Computed values

Calculations on Co3Al [P-6m2] with DFT-PBEsol yield a magnetic moment of 0.97 μB per atom. With DFT-PBEsol, we obtain for Zr2PbSiO8 [I-4m2] (+1.6% uniaxial strain along [001]) a calculated band gap of 2.04 eV. With DFT-PBEsol, we obtain for a sheet of WPI (remark: doubtful) a density of states within about 0.2 eV of the Fermi level of 0.509 states/eV per atom. With DFT-PBE, we obtain for GeSiO4 [Cc] (ε_biax = +0.8% in the (001) plane) a volume of 16.3 Å³ per atom. With PBE+D3(BJ), we obtain for Ga2AlAs3 [P-4m2] (ε_biax = +3% in the (110) plane) an electron effective mass of 0.04 electron masses. With DFT-r2SCAN, we obtain for A15 Ti3Hg [Pm-3n] a formation energy of -0.14 eV per atom. With HSE06@PBE, we obtain for In2GeSiO7 [Pm] (at the lattice parameters of Y2GeSiO7) a calculated band gap of 2.94 eV. Calculations on Mg2Y [P63/mmc] with TPSS yield a density of states within about 0.2 eV of the Fermi level of 0.955 states/eV per atom. Calculations on K3NaCrCl6 [R-3m] (at a pressure of 8 GPa) with DFT (LDA) yield a volume of 21.0 Å³ per atom. With DFT-r2SCAN, we obtain for Y2BAlN4 [Pmm2] (remark: doubtful: it includes the strain energy of another functional's geometry) a formation energy of -0.94 eV per atom. With PBEsol+D3(BJ), we obtain for Li2MgIn [Fm-3m] a density of states within about 0.2 eV of the Fermi level of 0.280 states/eV per atom and a mean Fermi velocity of 10.13 10⁵ m/s. With DFT-PBEsol, we obtain for TaWCN [Pmm2] (+2% biaxial strain in the (001) plane) a longest distance from Ta to its first shell of neighbours of 2.241 Å and a strain normal to the (001) plane of -1.078 %.